Crystal & Space group & Method & Electron effective mass m* [mₑ] \\
\hline
Cs$_2$RbKV$_2$O$_7$ & C2/m & DFT-r2SCAN & 5.00 \\
Ba$_2$YO$_3$F & P4/nmm & DFT-r2SCAN & 0.76 \\
CsSrPrBr$_6$ & P-31c & r2SCAN+rVV10 & 11.00 \\
C$_9$H$_5$BrO$_2$ & P2$_1$ & r2SCAN+rVV10 & 3.50 \\
AgBSe$_2$ & P2$_1$ & r2SCAN+rVV10 & 0.75 \\
UTe2Br2 & P-1 & r2SCAN+rVV10 & 9.90 \\
NaLi3(NO3)4 & R32 & DFT-r2SCAN & 3.60 \\
Rb2MgPu2Se6 & C2/m & r2SCAN+rVV10 & 14.00 \\